LAK on r2SCAN geometries predicts that an O atom (bonded to 1 In and 2 Ga; to 1 In, 2 Ga and 1 Zn without the defect; 3.84 Å from the defect) at interstitial H (charge -1; as a hydroxyl; nearest metals Ga at 2.4 Å, In at 2.6 Å, Ga at 2.7 Å, Ga at 2.9 Å and Zn at 3.1 Å) in amorphous InGaZnO₄ generated with a cooling rate of 3 K/ps (remark: such values missed their lab check; a learned potential made the glass; metals trap two of the electrons, and in HSE06 such forms are almost never as stable as charge +1; the sign means little, as η is near 1) has a quadrupole coupling C_Q of ¹⁷O of 4.63 MHz.

LAK on r2SCAN geometries gives an O atom (bonded to 4 In; 3.13 Å from the defect) at interstitial H (charge -1; as a hydroxyl; nearest metals In at 2.6 Å, In at 2.6 Å, In at 2.8 Å, In at 2.9 Å and In at 3.0 Å) in glassy In₂O₃ (remark: such values missed their lab check; a learned potential made the glass; it may ionize in a larger cell; metals trap two of the electrons, and in HSE06 such forms are almost never as stable as charge +1; includes a lasting rearrangement of the glass) a quadrupole coupling C_Q of ¹⁷O of -2.17 MHz.

LAK on r2SCAN geometries gives an O atom (bonded to 2 In and 1 Ga at 1.82 to 2.11 Å) in amorphous 4:2:3 indium-gallium-zinc oxide (defect-free, melt-quenched sample 2) (remark: such values missed their lab check; a learned potential made the glass) a quadrupole coupling C_Q of ¹⁷O of 3.72 MHz.

r2SCAN gives an O atom (bonded to 2 In and 1 Ga; 3.86 Å from the defect) at interstitial H (charge -1; as a hydroxyl; nearest metals Ga at 2.3 Å, In at 2.5 Å, In at 2.7 Å, In at 2.7 Å and In at 2.9 Å) in amorphous InGaO_x (In/Ga = 1/1) (remark: such values missed their lab check; a learned potential made the glass; metals trap two of the electrons, and in HSE06 such forms are almost never as stable as charge +1) a quadrupole coupling C_Q of ¹⁷O of 5.26 MHz and a field-gradient asymmetry η of 0.54.

LAK on r2SCAN geometries predicts that an O atom (bonded to 1 In and 3 Zn; 2.89 Å from the defect) at interstitial H (charge +1; as a hydroxyl; nearest metals Zn at 2.3 Å, Zn at 2.6 Å, Zn at 2.6 Å, In at 2.7 Å and In at 2.8 Å) in amorphous 1:1:2 indium-gallium-zinc oxide (remark: such values missed their lab check; a learned potential made the glass; the sign means little, as η is near 1) has a quadrupole coupling C_Q of ¹⁷O of -2.21 MHz.

r2SCAN gives an O atom (bonded to 4 Zn; to 1 In and 3 Zn without the defect; 2.30 Å from the defect) at interstitial H (charge -1; as a hydroxyl; nearest metals Zn at 2.5 Å, Zn at 2.6 Å, In at 2.7 Å, In at 2.8 Å and Zn at 2.9 Å) in amorphous In-Ga-Zn oxide (In:Ga:Zn = 1:1:4) (remark: such values missed their lab check; a learned potential made the glass; it may ionize in a larger cell; metals trap two of the electrons, and in HSE06 such forms are almost never as stable as charge +1) a quadrupole coupling C_Q of ¹⁷O of 3.32 MHz and a field-gradient asymmetry η of 0.68.

HSE06 on r2SCAN geometries predicts that an O atom (bonded to 2 In and 1 Zn at 1.91 to 2.12 Å) in amorphous 3:2:1 indium-gallium-zinc oxide (defect-free, melt-quenched sample 1) (remark: such values missed their lab check; a learned potential made the glass) has a quadrupole coupling C_Q of ¹⁷O of 5.17 MHz.

LAK on r2SCAN geometries predicts that an O atom (bonded to 3 In and 1 Zn; 3.22 Å from the defect) at interstitial H (charge -1; as a hydroxyl; nearest metals Ga at 2.7 Å, In at 2.7 Å, In at 2.8 Å, In at 2.9 Å and In at 3.1 Å) in amorphous 2:2:1 indium-gallium-zinc oxide (remark: such values missed their lab check; a learned potential made the glass; metals trap two of the electrons, and in HSE06 such forms are almost never as stable as charge +1) has a quadrupole coupling C_Q of ¹⁷O of -1.59 MHz.

HSE06 on r2SCAN geometries gives an O atom (bonded to 2 In, 1 Ga and 1 Zn; to 1 In, 1 Ga and 1 Zn without the defect; 2.36 Å from the defect) at interstitial H (charge +1; as a hydroxyl; nearest metals Zn at 2.5 Å, Ga at 2.5 Å, In at 2.6 Å, In at 2.8 Å and In at 2.9 Å) in amorphous 3:1:2 indium-gallium-zinc oxide (remark: such values missed their lab check; a learned potential made the glass) a quadrupole coupling C_Q of ¹⁷O of 2.71 MHz.

r2SCAN with semicore states predicts that an O atom (bonded to 1 Ga and 3 Zn at 1.84 to 2.11 Å) in amorphous 1:3:6 indium-gallium-zinc oxide (defect-free, melt-quenched sample 4) (remark: such values missed their lab check; a learned potential made the glass) has a quadrupole coupling C_Q of ¹⁷O of -3.46 MHz.

r2SCAN gives an O atom (bonded to 3 Ga; 2.86 Å from the defect) at an O vacancy (charge 0; the missing O was bonded to 1 In and 1 Ga; nearest metals Ga at 1.6 Å, In at 1.7 Å, Ga at 2.8 Å, Zn at 3.0 Å and Ga at 3.7 Å) in amorphous 1:4:1 indium-gallium-zinc oxide (remark: such values missed their lab check; a learned potential made the glass) a quadrupole coupling C_Q of ¹⁷O of 5.39 MHz and a field-gradient asymmetry η of 0.42.

r2SCAN predicts that an O atom (bonded to 3 In and 1 Zn at 2.06 to 2.38 Å) in amorphous 4:1:1 indium-gallium-zinc oxide (defect-free, melt-quenched sample 3) (remark: such values missed their lab check; a learned potential made the glass; the sign means little, as η is near 1) has a quadrupole coupling C_Q of ¹⁷O of 3.42 MHz and a field-gradient asymmetry η of 0.91.

r2SCAN gives an O atom (bonded to 2 In and 2 Zn; 3.83 Å from the defect) at interstitial H (charge -1; as H on metal; nearest metals Zn at 1.7 Å, In at 1.8 Å, In at 3.1 Å, Zn at 3.1 Å and In at 3.3 Å) in amorphous In-Zn oxide (In:Zn = 1:1) (remark: such values missed their lab check; a learned potential made the glass; usually not the lowest form at this charge; includes a lasting rearrangement of the glass) a quadrupole coupling C_Q of ¹⁷O of 2.60 MHz and a field-gradient asymmetry η of 0.41.

r2SCAN with semicore states predicts that an O atom (bonded to 1 In and 2 Ga at 1.90 to 2.10 Å) in amorphous In-Ga-Zn oxide (In:Ga:Zn = 2:3:1) (defect-free, quenched sample 2) (remark: such values missed their lab check; a learned potential made the glass) has a quadrupole coupling C_Q of ¹⁷O of 3.83 MHz.

r2SCAN predicts that an O atom (bonded to 1 In, 1 Ga and 1 Zn; to 2 In, 1 Ga and 1 Zn without the defect; 2.73 Å from the defect) at an O vacancy holding one H (charge +1; as H on metal; the missing O was bonded to 2 In and 1 Ga; nearest metals In at 2.1 Å, In at 2.4 Å, Zn at 2.6 Å, Ga at 2.7 Å and Zn at 3.1 Å) in amorphous 2:1:1 indium-gallium-zinc oxide (remark: such values missed their lab check; a learned potential made the glass) has a quadrupole coupling C_Q of ¹⁷O of -3.84 MHz and a field-gradient asymmetry η of 0.76.

r2SCAN with semicore states gives an O atom (bonded to 4 In at 2.20 to 2.36 Å) in amorphous In-Ga-Zn oxide (In:Ga:Zn = 2:1:2) (defect-free, quenched sample 3) (remark: such values missed their lab check; a learned potential made the glass) a quadrupole coupling C_Q of ¹⁷O of -2.44 MHz.